At the r2SCAN+D3(BJ)-ATM level, Li5PS (P4/mmm, #123) (uniaxial strain ∥ [001]: +1.6%, transverse dimensions constant) shows an E_strained − E_unstrained of 0.845 meV atom⁻¹ and a uniaxial stress (tension positive) of 1.217 GPa. At the MEAM (force field) level, wurtzite aluminium nitride (P6_3mc, #186) ([0001]–[1-100] shear strain: +2.25%) shows an E_strained − E_unstrained of 1.134 meV atom⁻¹ and a shear stress σs of 1.542 GPa. According to HSE06, SrW2O6 (strontium tungsten oxide) (C2/m, #12) (-1.5% biaxial (001) strain at constant perpendicular cell length) (remark: doubtful: two programs disagree under PBEsol) has an E_strained − E_unstrained of 7.096 meV atom⁻¹. According to rigid-ion Morse (force field), NiZrO3 (nickel zirconium oxide) (R-3, #148) ((10-10) in-plane biaxial strain of +0.5%) has an E_strained − E_unstrained of 0.495 meV atom⁻¹ and a direction-averaged in-plane stress σip (positive for tension) of 1.341 GPa. According to PBEsol, SrCdBiF (strontium cadmium bismuth fluoride) (P4/nmm, #129) (uniaxial strain ∥ [110]: +2%) has an E_strained − E_unstrained of 1.209 meV atom⁻¹ and a uniaxial stress (tension positive) of 0.800 GPa. At the PBEsol level, Sr4ZrPb3O12 (strontium zirconium lead oxide) (P-1, #2) ((010) in-plane biaxial strain of +1.6%) shows an E_strained − E_unstrained of 4.775 meV atom⁻¹ and a direction-averaged in-plane stress σip (positive for tension) of 3.258 GPa. According to PBEsol, Si2CN4 (Aea2, #41) (uniaxial strain ∥ [100]: +1.2%) has an E_strained − E_unstrained of 0.797 meV atom⁻¹ and a uniaxial stress (tension positive) of 1.607 GPa. At the MACE-MPA-0 (machine-learned potential) level, Sc2AlN3 (scandium aluminum nitride) (I4/mmm, #139) (+2% biaxial (001) strain at constant perpendicular cell length) shows an E_strained − E_unstrained of 11.24 meV atom⁻¹ and a direction-averaged in-plane stress σip (positive for tension) of 7.936 GPa.